First-principles data

cubic K3 Nb4 O12 Sr1(100) (space group Im-3m, no. 229) / DFT (r2SCAN) / surface energy: 1.05 J/m2